Computed values

HSE12s gives tetragonal RaCdSbF in No. 129 a theoretical width of the largest electronic gap close to EF of 0.749 eV and a theoretical ε(lowest unoccupied) − ε(highest occupied) of 0.749 eV.
PBEsol+DMFT predicts that monoclinic Tl₂RuCl₂Br₄ in No. 12 has a maximum PM-phase persistent d-shell moment of 1.711 Bohr magnetons and a largest instantaneous d-shell magnetic moment of 2.113 Bohr magnetons.
rVV10 gives monoclinic BaTeSe₂(001) surface in No. 15 (3.6 Å thick film) (remark: doubtful: it includes the strain energy of another functional's geometry) a γ_surf of 0.36 J/m².
GGA-PBEsol gives tetragonal Mg₂Cd₃Se₂Te₃(100) surface in No. 119 (8.9 Å thick film) an ionization potential of 5.64 eV.
GAM gives a neutral gallium-site vacancy in a sheet of GaAlSe₃ (30-atom supercell) (remark: doubtful) a conduction band minimum below the vacuum level of 5.17 eV.
r²SCAN predicts that a neutral hydrogen interstitial defect in trigonal VNbCSn in No. 164 (32-atom supercell) has a maximum host-atom displacement Δr_max of 0.134 Å.
r²SCAN gives cotunnite-type CaF₂ an E_form of -4.23 eV atom⁻¹. In experiments on CaF2 (Fm-3m), the formation enthalpy is -290 kcal/mol (298 K).
vdW-DF2 predicts that orthorhombic Mg₂NiGa₃(010) surface in No. 63 (8.5 Å thick film) (remark: doubtful) has a mean density of states in a window of roughly ±0.2 eV centred on EF of 0.390 states/eV per atom.